compound	symmetry	system	theory	remark	result
Zr2La2O7	No. 227	F-for-O substitution, 48f (0.42, 0.12, 0.12), growth conditions giving the lowest defect formation energy	r2SCAN with HSE06 band edges	-	E_form (E_F at midgap) -1.34 eV
Pt3Ni(10-11) slab	No. 194	terminated by NiPt over 2 Pt	DFT-r2SCAN	-	change in distance of the outermost Pt atoms from the slab midplane on relaxation -0.30 Å; change in distance of the outermost Ni atoms from the slab midplane on relaxation -0.27 Å
Sr2P2S6	No. 14	neutral S vacancy, Wyckoff position 4e at (0.36, 0.5, 0.26), S-rich limit	DFT-r2SCAN	-	unrelaxed E_form 1.75 eV; change in net magnetic moment 0.0 μB
1T-ZrS2	-	Zr vacancy, at the allowed chemical potentials that minimize its formation energy	r2SCAN+rVV10 with HSE06 band edges	further charges may be stable	defect formation energy of the +2 charge state for E_F at the valence band edge 2.98 eV; defect formation energy of the +1 charge state for E_F at the valence band edge 3.66 eV; defect formation energy of the 0 charge state for E_F at the valence band edge 3.23 eV; defect formation energy of the -1 charge state for E_F at the valence band edge 4.74 eV; defect formation energy of the -2 charge state for E_F at the valence band edge 5.47 eV; defect formation energy of the -3 charge state for E_F at the valence band edge 7.47 eV
C15 Al2Sc(100) slab	-	terminated by a half-occupied layer of Sc over 2 Al	DFT-r2SCAN	-	change in distance of the outermost Sc atoms from the slab midplane on relaxation -0.19 Å
Ni4ZnO5(011) slab	No. 71	terminated by a half-occupied layer of Zn over O, from the bulk band edges	r2SCAN+U	-	conduction band minimum below the vacuum level 2.2 eV
InNa3Cl6(10-10) slab	No. 163	terminated by a half-occupied layer of Na over 2 Cl	r2SCAN+rVV10	-	E_SS − E_V (filled surface states) 0.10 eV; mean in-plane tensile surface stress -0.1 N/m
sphalerite-type CdTe	-	Te vacancy neighboring a Cl-for-Te substitution	DFT-r2SCAN	the host may rearrange around Cl_Te–v_Te(+1); the host may rearrange around Cl_Te–v_Te(-1)	charge-state transition level (+1/−1) referenced to the VBM 1.08 eV
Ga2TeS4	I4/m	As on S's site, in the growth that favours it most	r2SCAN+rVV10 with HSE06 band edges	-	defect formation energy of the +1 charge state for E_F at the valence band edge 1.92 eV; defect formation energy of the 0 charge state for E_F at the valence band edge 2.09 eV; defect formation energy of the -1 charge state for E_F at the valence band edge 2.70 eV
Os2RbO6 β-pyrochlore(111) slab	-	terminated by a half-occupied layer of Os over Rb	DFT-r2SCAN	-	mean in-plane tensile surface stress -0.7 N/m
W7Ta(001) slab	No. 123	terminated by a half-occupied layer of TaW over 2 W	DFT-r2SCAN	-	WF 3.7 eV
BaLaMn2O6	P4/mmm	(101) surface, ending in half a plane of BaO over MnO2	DFT-r2SCAN	-	mean in-plane tensile surface stress 2.2 N/m